DFT results

amorphous In-Ga-Zn oxide (In:Ga:Zn = 3:1:2), random atom, defect-free by HSE06 ΔSCF on r²SCAN geometries (remark: not checked against measurements; a learned potential made the glass) → mean core-level binding-energy shift ΔE$_B$ of O 1s (5 sites bonded to 2 In and 1 Zn, zero at the O average of the defect-free film) -0.37 eV, mean core-level binding-energy shift ΔE$_B$ of O 1s (4 sites bonded to 2 In and 2 Zn, zero at the O average of the defect-free film) -0.11 eV, O 1s XPS binding-energy shift from the element's average in the defect-free film (mean over the 5 sites 3-fold coordinated by In) -0.40 eV, mean core-level binding-energy shift ΔE$_B$ of O 1s (3 sites bonded to 3 In and 1 Ga, zero at the O average of the defect-free film) -0.37 eV, mean core-level binding-energy shift ΔE$_B$ of O 1s (11 sites bonded to 3 In and 1 Zn, zero at the O average of the defect-free film) -0.02 eV, O 1s core-level shift (CLS) averaged over the 7 sites with 1 In, 1 Ga and 1 Zn as bonded neighbours, referenced to the mean O binding energy in the defect-free film 0.07 eV
the gas-phase dissociative electron attachment e⁻ + SiH2(OMe) → SiH(OMe)⁻ + H by PBE0-D3(BJ)//ωB97X-D3(BJ) (remark: not checked against measurements) → thermodynamic threshold energy at 0 K 1.87 eV